| Formula | Symmetry | System | Functional | Remark | Result |
|---|---|---|---|---|---|
| a parallel bilayer of GaSe-type AlSe on ZrS2 with its upper layer shifted 5/6 of the cell's long diagonal from AbC CaaC stacking | - | sites lettered from the bottom, anions in capitals, strained to a common lattice, AbC AbbA is at 1/3 | r²SCAN+rVV10 | not checked against measurements | energy relative to AbC AbbA stacking 44.01 meV per unit cell; vertical separation between the closest atomic planes of neighboring layers 3.524 angstrom; out-of-plane potential difference (top minus bottom, in vacuum) 114.7 mV |
| an O vacancy with added H near the interface of amorphous HfO2 on amorphous Al2O3 | - | 5.5 Å into the amorphous HfO2 from interface 1 | HSE06 hybrid DFT | one site in one model; includes a wider rearrangement of the stack; not checked against measurements | energy to release H to an interstitial site 5.8 Å into amorphous HfO2, Fermi level at the CBM of amorphous HfO2 -0.72 eV |
| monoclinic hafnium(IV) oxide | P2_1/c, #14 | Nb-In pair (Nb(Hf)–In(Hf)), charge -1, spin 1/2, about C1 symmetry, nucleus: Hf with 7 O at 2.04 to 2.24 Å, 4.05 Å from the atom with the most spin | PBEsol on HSE06 geometries | hardly checked against measurements for such a metal; the isotropic part lacks core polarization | A_iso(¹⁷⁷Hf) 5.93 MHz; ¹⁷⁷Hf anisotropic hyperfine parameter b (A∥ = a + 2b) 0.61 MHz |
| zincblende gallium monophosphide | F-43m, #216 | Zn interstitial migration, path: the lowest for long-range travel, charge 0 | HSE06 hybrid DFT | a rival form or path lies close; not checked against measurements | pressure derivative of the migration barrier, dE_m/dP -1.4 Å^3; strain derivative of the migration barrier for biaxial strain in the (001) plane (tensile positive), minimum over orientations -19 meV/%; highest slope of migration energy vs. tensile biaxial strain in the (001) plane among hop orientations 65 meV/%; minimum strain derivative of the migration barrier over orientations, uniaxial stress along [110] (tensile strain positive) -11 meV/%; max. dE_m/dε over orientations (uniaxial stress ∥ [110], tensile ε > 0) 51 meV/% |
| interstitial O atom close to the interface between SiO2 and 4H-SiC(1-100) | - | located 0.1 Å inside the amorphous SiO2 layer from interface 2, coordinated by 1 C + 2 Si at charge +2 and by 2 Si at charge -2 | HSE06 hybrid DFT | one site in one model; this method missed its lab check; includes rebonding | vertical transition level for charge +1 to 0 above the VBM of 4H-SiC 3.04 eV; structural relaxation energy after vertical charging, q = +1 to q = 0 2.05 eV; vertical transition level for charge 0 to +1 above the VBM of 4H-SiC -0.09 eV; structural relaxation energy after vertical charging, q = 0 to q = +1 1.08 eV; offset ΔQ of the potential energy minima in the configuration coordinate diagram, +1/0 6.3 amu^½ Å |
| a shorted capacitor of polar (Pca21) Hf0.5Zr0.5O2 (001) between Nb(001) electrodes | - | 8 cation planes thick, ordered alloy, bcc Nb strained to fit the film, abrupt single-domain model, polarization counted from cubic fluorite, at the interface that the polarization points away from | r²SCAN+rVV10 | not checked against measurements | areal density of O(film)–Nb(electrode) contacts 15.1 per nm²; shortest distance from a film oxygen atom to an electrode niobium atom 2.06 angstrom; average O(film)–Nb(electrode) contact distance 2.16 angstrom; areal density of Zr(film)–Nb(electrode) contacts 11.4 per nm²; shortest distance from a film zirconium atom to an electrode niobium atom 2.88 angstrom; average Zr(film)–Nb(electrode) contact distance 3.43 angstrom |
| alpha-aluminum(III) oxide | R-3c, #167 | Cu-Ga pair (Cu(i)–Ga(Al)), charge 0, spin 1/2, about C3 symmetry, nucleus: O with 4 Al at 1.81 to 1.99 Å, 4.33 Å from the atom with the most spin, mean of 3 alike | r²SCAN on HSE06 geometries | this charge is never the stable one; in a test radical the isotropic part was over 25% off the all-electron value | ¹⁷O Fermi contact term -7.94 MHz; anisotropic ¹⁷O hyperfine coupling constant b (A∥ = a + 2b) -0.77 MHz |
| hydroxylated monoclinic ZrO2(-111), with 4.5 bridging OH per nm² | - | reaction O-H* + ZrCp(NMe2)3 → O-Zr(C5H5)(NMe2)2* + HNMe2 (first ligand exchange), 1.33 nm² cell | ωB97M-V//r²SCAN+rVV10 | r2SCAN+rVV10 missed its lab check on barriers; the path ends above the lowest product, and the step's own rise may be far lower; the saddle covers only part of the step; the saddle may be that of another motion | maximum uphill energy along the full pathway through desorption, from any state to any later one 0.28 eV |
| gaseous Ti(MeCp)H3⁺ | - | doublet, rearranged, cation of: trihydrido(methylcyclopentadienyl)titanium | ωB97X-D3(BJ) | - | Ti partial atomic charge (Hirshfeld) 0.55 e; Hirshfeld spin density on Ti 0.90 |
| rutile titanium(IV) oxide | - | Al-on-Ti substitution, overall spin moment 2 μB when the defect charge is +1, 1 μB when it is 0 | HISS | depends on the cell's size; the host also self-traps holes; such values missed their lab check | vertical photoionisation energy for hole release from charge state +1 2.50 eV |
| elementary step Ti(NH2)(HI)I2* → Ti(NH2)I2* + HI* on TiN(100) with mixed N/Ti termination | - | - | harmonic transition-state theory on optB88-vdW//rev-vdW-DF2 | the same calculation in rev-vdW-DF2 missed its lab check on barriers; no saddle was found on the path | log10(k_rev/s⁻¹) at 300 °C, per site at unit coverages 13.1 |
| tetragonal (P42/nmc) Hf0.5Zr0.5O2 with Tm on 18.8% of the cation sites and compensating vacancies on 4.69% of the O sites | - | stress-free, one quasi-random Hf13Zr13Tm6O61 cell | r2SCAN meta-GGA | the same calculation in r2SCAN+rVV10 missed its lab check; the polar phase is strongly distorted; nearer to cubic than to tetragonal | energy referenced to the polar Pca21 structure -42.4 meV per formula unit |
| polar orthorhombic (Pca21) HfO2 with N on 3.12% of the anion sites and F on 3.12% of the anion sites | - | stress-free, Hf32O60N2F2 cell, uniform polarization reversal with the polar and spacer layers swapping roles | r2SCAN meta-GGA | the same calculation in r2SCAN+rVV10 missed its lab check; another path to the same state is lower; real films switch at far lower fields | intrinsic coercive field for forward switching, from the steepest slope of the energy path 17.0 MV/cm; E_c (intrinsic, max. path slope, backward) 7.9 MV/cm |
| 2H-aluminium nitride | - | Mg-B pair (Mg(Al)–B(Al)), charge 0, Cs symmetry, local vibrational mode: the highest of 3, mainly a stretch of N-B | r2SCAN meta-GGA | - | kinetic energy distribution (KED) fraction for the B atom in the defect 0.61; mode kinetic energy fraction on N at 1.47 Å from the defect's B 0.31; inclination to the c axis of the motion of the boron atom in the defect 14 ° |
| Ge(111), with one F on each top Ge atom | - | etch step (*Ge)3GeF + Cl2(g) → (*Ge)2GeClF + *GeCl (Cl2 breaking the Ge-Ge back bond), 1.25 nm² cell | RPBE//r²SCAN+rVV10 | not checked against measurements | minimum ΔE_rxn over the sites sampled (separated reactants → product) 0.52 eV |
| PSG with a 1:8 P:Si atomic ratio (modeled as Si32P4O74) | - | reaction P-O + HBr → P-Br + H-O of one molecule with one P-O bond, one representative bond, r = 1.56 Å, attacked atom P (neighbors O ×4), leaving atom O (neighbors P ×1, Si ×1, bond angle 127°) | r²SCAN on r²SCAN+rVV10 geometries | the same calculation in r2SCAN+rVV10 missed its lab check on reaction energies; the glass is a bond-switching model | reaction energy relative to the gas-phase molecule and the pristine glass (negative = exothermic) 0.95 eV |
| an adatom of Pd on free-standing monolayer 1T-ZrSe2 | - | - | dielectric-dependent range-separated hybrid r²SCAN | one charge is never the lowest in HSE06 (negative U); its spin or shape changed in this method; such values missed their lab check | (2+/+) charge transition level above the VBM 0.11 eV; (2+/+) charge transition level below the CBM 1.71 eV; (+2/+1) charge transition level relative to the vacuum level -6.38 eV |
| amorphous Ga-Zn oxide (Ga:Zn = 5:1) | - | H atom (neighbours Ga at 1.61 Å (which has 3 O); nearest O at 2.54 and 2.57 Å; H at 1.82 Å) at an O vacancy holding two H (charge +1; as two H on metals; the missing O was bonded to 2 Ga and 1 Zn; nearest metals Ga at 1.8 Å, Ga at 2.2 Å, Zn at 2.3 Å, Ga at 2.9 Å and Ga at 3.2 Å) | LAK on r²SCAN geometries | a learned potential made the glass; the structure isn't a minimum in HSE06; this form is never the stable one in HSE06 | spin-up minus spin-down s-electron count in the atomic PAW sphere 0.088 electrons |
| hydroxylated α-cristobalite SiO2(101) (single silanols, 4.9 OH/nm²) | - | band of the antisymmetric C-H stretch of CH3 bonded to N (the lower in wavenumber of 2 such; 5 modes per cell) at the reacting site after the step La-O-H* + Hf(NMe2)4 → La-O-Hf(NMe2)3* + HNMe2 (earlier: LaCp3 binds at O-H and loses Cp as CpH, then H2O replaces the grafted group's Cp with OH, releasing CpH (twice)), A_cell = 1.6 nm² | DFT (PBEsol) | another conformer than in r2SCAN+rVV10; other bonds also changed, which the equation doesn't show; the product may have lower forms | average length of the stretching bonds 1.112 angstrom |
| interstitial oxygen near the interface of SiO2 on Si3N4 | - | distance to interface 2 = 1.4 Å, in a-Si3N4, CN(Si) = 2 at q = +2, CN(Si) = 2 at q = -2 | HSE06 hybrid DFT | one site in one model; the glass itself may hold the carrier; includes a wider rearrangement of the stack; its depth differs with its charge; this method missed its lab check; includes rebonding | ε_vert(+1→0) − E_VBM(a-Si3N4) 2.46 eV; structural relaxation energy after vertical charging, q = +1 to q = 0 1.70 eV; ε_vert(0→+1) − E_VBM(a-Si3N4) -0.33 eV; structural relaxation energy after vertical charging, q = 0 to q = +1 1.09 eV; offset ΔQ of the potential energy minima in the configuration coordinate diagram, +1/0 20.4 amu^½ Å |
| shorted FeCAP made of (001)-oriented Pca21 HfO2 and Mo(110) electrodes | - | 8 cation planes thick, bcc Mo strained to fit the film, abrupt single-domain model, polarization counted from cubic fluorite, with 1/2 O removed and 1/2 N added for each outermost cation at its top interface, polarized toward the top interface, planes counted from the interface that the polarization points away from | r²SCAN+rVV10 | not checked against measurements | average cation Bader charge in cation layer 7 2.64 e; average cation Bader charge in cation layer 8 2.24 e |
| amorphous In-Ga-Zn oxide (In:Ga:Zn = 2:1:2) | - | O atom (neighbours Zn at 1.99 Å (which has 5 O), In at 2.18 Å (5 O), In at 2.24 Å (5 O), In at 2.26 Å (6 O)), defect-free, quenched sample 6, 1 eV broadening, energy scale calibrated to ZnO's measured peak | r²SCAN with half a core hole | such values missed their lab check; a learned potential made the glass | onset energy of the oxygen K-edge NEXAFS spectrum at the 0.25 Mb level 531.17 eV; O K-edge XAS intensity-weighted average energy (IWAE, 528–548 eV) 538.46 eV; energy position of peak 1 of 3 in the O K-edge X-ray absorption near-edge structure 533.4 eV; position of the 2nd of 3 oxygen K-edge absorption peaks 539.5 eV; O K-edge photoabsorption peak location (no. 3 of 3) 546.4 eV |
| biaxially strained H-covered Si(001)-(2×1), ε = +1.5% | - | neutral N atom on Si's site, lateral cell area of 2.44 nm² | rev-vdW-DF2//r²SCAN+rVV10 | r2SCAN+rVV10 missed its lab check | segregation energy, layer 9 → top layer, referenced to ½ H2 for the H released from that site, negative if favourable -1.33 eV |
| oxidation of the Ge–Si bond in the SiGe cluster model Ge(OH)3-SiH3 by HO2⁻ in water | - | multistep oxidation in 1 M etchant with 3 extra explicit solvent waters | LC-ωPBE-D3(BJ)/SMD//B3LYP-D4 | this method missed its lab check; ωB97M-V's barriers for Ge and SiGe are far above those from measured etch rates | overall free-energy barrier ΔG‡ (25 °C, largest climb from the reactants or any earlier minimum, even an off-pathway one) 82.3 kJ/mol; log10 of the Eyring rate constant per bond (s⁻¹) at 25 °C and 1 M etchant -1.6 |